First-principles data

formula, case, method, remark, wall energy [mJ/m²], "areal energy barrier for the whole domain wall to move by one step, oxygen not leaving its cation tetrahedron [mJ/m²]"
the 180° domain wall on (010) in polar orthorhombic (Pca21) ZrO2, with the tetragonal pattern kept and the polar layers in register, LDA on r2SCAN+rVV10 geometries, not checked against measurements, 310.8, 54.2
(010) 180° DW in polar Pca21-phase HfO₂, "with the tetragonal pattern reversed and the polar layers in register, which is locally Pbca, strained across the polar axis by +1.5% along a and 0% along b", HSE06 on r2SCAN+rVV10 geometries, not checked against measurements, 4.7, 627.2